Computed values

DFT (LDA) gives tetragonal MnNi4Cu3 intermetallic [P4/mmm, #123] a volume per atom of 10.4 Å³ per atom.
DFT-r2SCAN gives orthorhombic yttrium lutetium bismuth oxide (YLuBiO2) [Cmme, #67] (2/2 SL) a volume per atom of 19.6 Å³ per atom.